Simulation summary

1. a-InGaZnO4 (low density, 5.53 g/cc), Zn atom (bonded to 5 O; 3.16 Å from the defect) at an O vacancy (charge 0; the missing O was bonded to 2 In and 1 Ga; nearest metals In at 1.5 Å, Ga at 1.7 Å, In at 2.5 Å, Zn at 3.2 Å and In at 3.5 Å): r²SCAN (remark: not checked against measurements; a learned potential made the glass; with the core hole its sign may differ) initial-state Zn 1s binding energy relative to the average for zinc in the defect-free film -0.43 eV, initial-state Zn 1s core-level shift (CLS) from the same atom's binding energy in the pristine structure 0.03 eV